Simulation summary

| compound | space group | system | method | remark | lattice thermal conductivity at 300 K (perpendicular to c) [W/(m K)] | lattice thermal conductivity at 300 K (along c) [W/(m K)] |
|---|---|---|---|---|---|---|
| 4H-carborundum | P63mc, #186 | Zn on the Si site, polytype 4H, site Si_h, q = -2, N_def = 1E20 cm^-3, carrier scattering excluded | r2SCAN + T-matrix and Boltzmann transport | this method missed its lab check on dopants that give free carriers; the defect's scattering is probably a little low | 212 | 185 |